Simulation summary

crystal; symmetry; method; remark; hole mass (harmonic mean over directions) [m_e]
C3NH5Br; P-1; HLE17; doubtful; 4.880
tetragonal MgK₂GeS₄; I4̄2m, No. 121; mBEEF; doubtful; 1.666
monoclinic Y₄N₂STeSe; Cm, No. 8; HSE06; doubtful; 0.447
Rb2CdSnTe4; I-42m; LDA; -; 0.735
K2AuIBr4; C2/m; r²SCAN+rVV10; doubtful; 0.259
LaHS2; P21/m; optB88-vdW; doubtful; 0.764
trigonal V₃NbSr₅O₁₅; P3m1, No. 156; PBEsol; doubtful; 1.546
monoclinic Sn₂CaBr₆; C2/m, No. 12; HSE06; doubtful; 0.846